{"formula": "O2 adsorbed on a (211) iridium surface already carrying 1.6 acetylacetonate groups per square nanometer", "case": "1.82 nm² cell, acac: acetylacetonate", "xc": "rev-vdW-DF2", "remark": "this method missed its lab check on clean surfaces; an adsorbed state may be short-lived; only a state on top of the layer, and a chemisorbed one may have been missed; the layer has a lower arrangement that the search missed; the search may have missed a lower arrangement of the layer", "binding energy to the surface (negative if bound) [eV]": -0.19}
{"formula": "Al(N(CH3)2)3 adsorbed on Al-terminated θ-CuAl2(001) precovered with 2.2 dmap per nm²", "case": "1.83 nm² cell, dmap: 1-dimethylamino-2-propoxide", "xc": "RPBE//rev-vdW-DF2", "remark": "the same calculation in rev-vdW-DF2 missed its lab check on clean surfaces; the layer rearranges into a higher form than its reference, and a lower one may exist", "binding energy to the surface (negative if bound) [eV]": 1.26, "weakening of adsorption relative to the clean surface (positive if weaker) [eV]": 2.33}